{"compound": "ScTiO", "space_group": "P4/nmm, No. 129", "method": "r2SCAN meta-GGA", "mean atoms-in-molecules (AIM) basin volume for Sc [Å^3]": 10.4, "mean atoms-in-molecules (AIM) basin volume for Ti [Å^3]": 17.4, "mean atoms-in-molecules (AIM) basin volume for O [Å^3]": 12.2}
{"compound": "C5N5S3Cl", "space_group": "P21/c", "method": "r²SCAN+rVV10", "mean atoms-in-molecules (AIM) basin volume for C [Å^3]": 7.8, "mean atoms-in-molecules (AIM) basin volume for N [Å^3]": 16.2, "mean atoms-in-molecules (AIM) basin volume for S [Å^3]": 24.5, "mean atoms-in-molecules (AIM) basin volume for Cl [Å^3]": 27.1}
{"compound": "Cs₂Na₂ThO₄", "space_group": "C2/m, No. 12", "method": "r2SCAN meta-GGA", "mean atoms-in-molecules (AIM) basin volume for Cs [Å^3]": 36.5, "mean atoms-in-molecules (AIM) basin volume for Na [Å^3]": 9.5, "mean atoms-in-molecules (AIM) basin volume for Th [Å^3]": 19.1, "mean atoms-in-molecules (AIM) basin volume for O [Å^3]": 18.9}
{"compound": "Mg₃Al₂Si₃O₁₂", "space_group": "Ia3̄d, No. 230", "method": "r2SCAN meta-GGA", "mean atoms-in-molecules (AIM) basin volume for Mg [Å^3]": 5.0, "mean atoms-in-molecules (AIM) basin volume for Al [Å^3]": 3.1, "mean atoms-in-molecules (AIM) basin volume for Si [Å^3]": 2.8, "mean atoms-in-molecules (AIM) basin volume for O [Å^3]": 13.2}
{"compound": "Ra₂MgCl₆", "space_group": "P2₁/c, No. 14", "method": "r²SCAN+rVV10", "mean atoms-in-molecules (AIM) basin volume for Ra [Å^3]": 30.2, "mean atoms-in-molecules (AIM) basin volume for Mg [Å^3]": 5.2, "mean atoms-in-molecules (AIM) basin volume for Cl [Å^3]": 29.3}
{"compound": "ZrPd₇", "space_group": "I4/mmm, No. 139", "method": "r2SCAN meta-GGA", "mean atoms-in-molecules (AIM) basin volume for Zr [Å^3]": 12.1, "mean atoms-in-molecules (AIM) basin volume for Pd [Å^3]": 16.0}
{"compound": "SrSO₄", "space_group": "Pnma, No. 62", "method": "r2SCAN meta-GGA", "mean atoms-in-molecules (AIM) basin volume for Sr [Å^3]": 17.0, "mean atoms-in-molecules (AIM) basin volume for S [Å^3]": 3.4, "mean atoms-in-molecules (AIM) basin volume for O [Å^3]": 15.9}
{"compound": "Ti₃S₄", "space_group": "Cmmm, No. 65", "method": "r2SCAN meta-GGA", "mean atoms-in-molecules (AIM) basin volume for Ti [Å^3]": 9.6, "mean atoms-in-molecules (AIM) basin volume for S [Å^3]": 22.8}
{"compound": "MgZr₅Zn₄", "space_group": "P4/mmm, No. 123", "method": "r2SCAN meta-GGA", "mean atoms-in-molecules (AIM) basin volume for Mg [Å^3]": 7.0, "mean atoms-in-molecules (AIM) basin volume for Zr [Å^3]": 19.8, "mean atoms-in-molecules (AIM) basin volume for Zn [Å^3]": 20.4}
{"compound": "SrLaScO₄", "space_group": "Cmc2₁, No. 36", "method": "r2SCAN meta-GGA", "mean atoms-in-molecules (AIM) basin volume for Sr [Å^3]": 16.8, "mean atoms-in-molecules (AIM) basin volume for La [Å^3]": 19.4, "mean atoms-in-molecules (AIM) basin volume for Sc [Å^3]": 8.0, "mean atoms-in-molecules (AIM) basin volume for O [Å^3]": 14.8}
{"compound": "Pd₂Te₃", "space_group": "R3̄c, No. 167", "method": "r²SCAN+rVV10", "mean atoms-in-molecules (AIM) basin volume for Pd [Å^3]": 18.4, "mean atoms-in-molecules (AIM) basin volume for Te [Å^3]": 28.6}
{"compound": "LaIrZnGe₂", "space_group": "I4̄m2, No. 119", "method": "r2SCAN meta-GGA", "mean atoms-in-molecules (AIM) basin volume for La [Å^3]": 21.5, "mean atoms-in-molecules (AIM) basin volume for Ir [Å^3]": 22.9, "mean atoms-in-molecules (AIM) basin volume for Zn [Å^3]": 13.3, "mean atoms-in-molecules (AIM) basin volume for Ge [Å^3]": 18.6}